First-principles data

* an O vacancy near the interface of amorphous HfO2 on amorphous SiO2, 1.2 Å into the amorphous HfO2 from interface 1, total charge 0, reaction: the O vacancy + H2 → 2 H on its cations: HISS + transition-state theory with a kT/h prefactor (remark: one path at one site in one model; the H2 is bound to the site; may include a change elsewhere in the stack; not checked against measurements) log10 of the ZPE-corrected forward rate constant in s⁻¹ at 125 °C 10.9, log10 of the ZPE-corrected forward rate constant in s⁻¹ at 400 °C 12.0, log10(k_rev/s⁻¹) with zero-point energy correction at 125 °C -13.7, log10(k_rev/s⁻¹) with zero-point energy correction at 400 °C -2.6
* gaseous IrH2Cl2⁺, triplet, cation of: dichlorodihydridoiridium: r²SCAN-D4//ωB97X-D3(BJ) (remark: the singlet is spin-contaminated, so the true gap is probably about twice this) singlet energy relative to the triplet (without ZPE) 1.08 eV